First-principles data

1. diamond-cubic Ge [Fd-3m]: r2SCAN formation energy 0.0 eV per atom